DFT results

r2SCAN meta-GGA gives Zr$_3$Cu$_4$Sn$_4$ [No. 71] an average interband ε₂ between 800 and 2500 nm of 23. r2SCAN meta-GGA gives Hf$_2$Zn$_2$Ga [No. 12] an average interband ε₂ between 800 and 2500 nm of 37. r2SCAN meta-GGA gives Ti$_5$Ir$_4$Ga [No. 123] an average interband ε₂ between 800 and 2500 nm of 41. r2SCAN meta-GGA predicts that ordered Ba$_{0.75}$Sr$_{0.25}$Au [No. 229] has an average interband ε₂ between 800 and 2500 nm of 8.1. r2SCAN+rVV10 gives CsHgTe$_2$ [No. 66] an average interband ε₂ between 800 and 2500 nm of 4.5. r2SCAN meta-GGA predicts that Rh$_5$Ir$_4$ [No. 139] has an average interband ε₂ between 800 and 2500 nm of 71. r2SCAN meta-GGA predicts that Hf2AlGe3 [Amm2] has an average interband ε₂ between 800 and 2500 nm of 29. r2SCAN meta-GGA gives Ta6Mn5Ru [Immm] an average interband ε₂ between 800 and 2500 nm of 13. r2SCAN meta-GGA gives IrS$_2$ [No. 12] an average interband ε₂ between 800 and 2500 nm of 12. r2SCAN meta-GGA gives rock-salt GdS an average interband ε₂ between 800 and 2500 nm of 19. r2SCAN meta-GGA gives MgCuAu4Zn2 [R-3m] an average interband ε₂ between 800 and 2500 nm of 29. r2SCAN meta-GGA predicts that BaMgGa$_3$ [No. 119] has an average interband ε₂ between 800 and 2500 nm of 27. r2SCAN meta-GGA predicts that Ta$_3$SnB$_2$ [No. 194] has an average interband ε₂ between 800 and 2500 nm of 30. r2SCAN meta-GGA predicts that Mg$_2$PdSi [No. 194] has an average interband ε₂ between 800 and 2500 nm of 11. r2SCAN meta-GGA predicts that Sc$_6$Ge$_2$AsSe$_3$ [No. 12] has an average interband ε₂ between 800 and 2500 nm of 7.7. r2SCAN meta-GGA gives LaRh$_6$Sb$_4$ [No. 187] an average interband ε₂ between 800 and 2500 nm of 24. r2SCAN meta-GGA gives BaAgIn2Sn [Imm2] an average interband ε₂ between 800 and 2500 nm of 25. r2SCAN meta-GGA gives Ti$_3$NbGa$_2$N$_2$ [No. 156] an average interband ε₂ between 800 and 2500 nm of 31. r2SCAN meta-GGA gives RhAl$_6$Si$_2$ [No. 189] an average interband ε₂ between 800 and 2500 nm of 33. r2SCAN meta-GGA gives CaRuP [No. 129] an average interband ε₂ between 800 and 2500 nm of 15. r2SCAN meta-GGA gives NiCu$_4$Al$_5$ [No. 12] an average interband ε₂ between 800 and 2500 nm of 21. r2SCAN meta-GGA predicts that HfTi$_2$NbC$_4$ [No. 10] has an average interband ε₂ between 800 and 2500 nm of 7.8. r2SCAN meta-GGA gives Pt$_5$GaP [No. 123] an average interband ε₂ between 800 and 2500 nm of 27. r2SCAN meta-GGA gives Ba2Mg4AuGe3 [P-4m2] an average interband ε₂ between 800 and 2500 nm of 20. r2SCAN meta-GGA predicts that CoAl$_3$ [No. 12] has an average interband ε₂ between 800 and 2500 nm of 20. r2SCAN meta-GGA predicts that LaNiGe$_3$ [No. 65] has an average interband ε₂ between 800 and 2500 nm of 30. r2SCAN meta-GGA gives Mn$_2$AlSi [No. 47] an average interband ε₂ between 800 and 2500 nm of 31. r2SCAN meta-GGA predicts that SrRh$_2$Zn [No. 166] has an average interband ε₂ between 800 and 2500 nm of 37. r2SCAN meta-GGA predicts that ordered Sr$_{0.875}$Ca$_{0.125}$ [No. 225] has an average interband ε₂ between 800 and 2500 nm of 24. r2SCAN meta-GGA predicts that Zr$_4$MoAl$_3$ [No. 123] has an average interband ε₂ between 800 and 2500 nm of 43. r2SCAN meta-GGA gives La$_2$Rh$_2$Sn [No. 71] an average interband ε₂ between 800 and 2500 nm of 28. r2SCAN meta-GGA predicts that FeNiAu [No. 44] has an average interband ε₂ between 800 and 2500 nm of 26.